Calculated properties

With r2SCAN+U, we obtain for Cd6FeO8 (I4/mmm) a volume of 13 Å³/atom.
With r2SCAN meta-GGA, we obtain for Fe3Rh12Ga (P4/mmm) a volume of 14 Å³/atom.
With r2SCAN meta-GGA, we obtain for Y2CoRh (Amm2) a volume of 21 Å³/atom.
With r2SCAN meta-GGA, we obtain for BaLaSi2 (Amm2) a volume of 29 Å³/atom.